First-principles data

According to DD-PBE0 on HSE06 geometries, N on O's site next to N on O's site in α-quartz GeO2 (P3121) (charge -1, spin 1/2, about C1 symmetry, nucleus: Ge with 1 N at 1.75 Å and 3 O at 1.77 to 1.79 Å, 4.39 Å from the atom with the most spin) (remark: this charge is never the stable one) has a quadrupole coupling eQVzz/h of ⁷³Ge of 61.5 MHz and a net spin on the atom (in its Voronoi cell) of 0.008 electrons.
At the ωB97M-V/C-PCM//B3LYP-D4 level, Si–O bond scission in aqueous Si(OSiH<sub>3</sub>)(OH)<sub>2</sub>-OH, a molecular model of SiO<sub>2</sub>, by H2O with the aid of H<sub>3</sub>PO<sub>4</sub> (3 further explicit waters, etchant at 1 mol/L, an alternative to the lowest path found, associative path) (remark: this method missed its lab check; the vibrations don't confirm a saddle) shows a Gibbs energy barrier at 25 °C (largest rise from the reactants or any minimum reached first) of 88.8 kJ/mol.